DFT results

When VInO2 (R-3m) is calculated with PBEsol, the magnetization M is 0.41 Bohr magnetons per atom.
When ErMo5 (P4/mmm) is calculated with r2SCAN, the calculated E_g is 0.00 eV.
When SrH₄O₂Br₂ (C2/m) is calculated with PBEsol, the average volume per atom is 20.8 A^3/atom.
When In₂Al₃GaAs₄P₂ (Cm) is calculated with PBEsol (remark: doubtful), the ε_∞ (isotropic average) is 11.13 and the n_∞ (orientational average) is 3.337.
We ran PBEsol on AgCNS (Pnnm) and found that its ΔE_f is 0.25 eV per atom. Experiment gives AgCNS (C2/c) a formation enthalpy of 21 kcal/mol.
We ran BLYP on Ni₂InAuSn₂ (P4̄m2) and found that its ΔE_f is -0.08 eV per atom.
We ran r2SCAN on Zn3AsBr3 (Pm) and found that its average volume per atom is 27.5 A^3/atom.
We ran r2SCAN+D3(BJ)-ATM on Zr₂S₃Se (C2/m) and found that its calculated minimum direct band gap is 1.096 eV.
When Sn₃Si₇ (R3m) is calculated with r2SCAN, the softest optical mode frequency at q = 0 (negative if unstable) is 45.03 cm-1.
When Sr2Ir2GaSi (P4mm) is calculated with PET-OMAD-S (machine-learned potential), the VRH shear modulus G is 30.96 GPa, the polycrystalline Young's modulus (Hill) is 71.33 GPa, the C11 is 138.9 GPa, the C12 is 35.21 GPa, the C13 is 16.68 GPa and the C33 is 20.12 GPa.
When Sn₃GeSi (R3m) is calculated with MS-B86bl, the calculated E_g is 0.00 eV.
When Hf3ZrC2N2 (P4/mmm) is calculated with PBEsol, the ΔE_f is -1.49 eV per atom.